Simulation summary

Within RPBE, the (11-20) surface of Sn2AsI (R-3m) (4.2 Å film) is found to have an electron affinity of 3.3 eV.
Within HSEsol, a sheet of Ga2SeS (P-3m1) (3 layers) (remark: doubtful) is found to have an electron affinity of 3.9 eV.
Within PBE0@PBE, the (110) surface plane of ordered Zn₀.₅Cd₀.₅Te (No. 122) (film thickness 6.7 Å) is found to have an electron affinity of 3.1 eV.
The (11-20) surface plane of Ga₃PAsSb (No. 156) (film thickness 6.2 Å) was studied in DFT-PBEsol, where its electron affinity equals 4.6 eV.
A two-dimensional (2D) nanosheet of ordered InSe₀.₅S₀.₅ (No. 156) (thickness of 2 layers) was studied in HSE06@PBE (remark: doubtful), where its electron affinity equals 4.7 eV.
The (100) surface of HfTiO4 (I-4m2) (5.9 Å film) was studied in LDA+U, where its electron affinity equals 4.0 eV.
A two-dimensional (2D) nanosheet of CrSnTe₃ was studied in PW91, where its electron affinity equals 4.7 eV.
Within PBE+D3, a two-dimensional (2D) nanosheet of rhombohedral Bi₂Se₃ (thickness of 2 layers) is found to have an electron affinity of 5.1 eV.
Within vdW-DF-cx, a two-dimensional (2D) nanosheet of ordered WS₁.₅Se₀.₅ (No. 6) (1 ML) (remark: doubtful) is found to have an electron affinity of 4.1 eV.
The (11-20) surface plane of ZnMgPI (No. 156) (film thickness 4.3 Å) was studied in DFT-PBE, where its electron affinity equals 3.3 eV.
Within revPBE+D3(BJ), a sheet of BiSbSe3 (R3m) (2 layers) (remark: doubtful) is found to have an electron affinity of 4.8 eV.
Within PBE+D3(BJ), the (10-10) surface plane of 2H-ZnSe (film thickness 6.9 Å) is found to have an electron affinity of 3.6 eV. In the lab, ZnSe (F-43m) shows an electron affinity of 4.09 eV (300 K).
The (11-20) surface plane of alpha-GeTe (film thickness 6.3 Å) was studied in HSE06@PBE, where its electron affinity equals 4.2 eV. In experiments on GeTe (R3m), the electron affinity is 4.2 eV (2e+20 carriers per cm³, from Al-Al2O3-GeTe junction, tunnelling).
Within DFT-HSE06, a sheet of GeC (P63/mmc) (3 layers) is found to have an electron affinity of 3.9 eV.
Within DFT (LDA), a sheet of MoSSe (Cm) (2 layers) (remark: doubtful) is found to have an electron affinity of 4.4 eV.
Within DFT-PBE, the (11-20) surface plane of ordered Ga₀.₅Al₀.₅Sb (No. 156) (film thickness 11.0 Å) is found to have an electron affinity of 3.9 eV.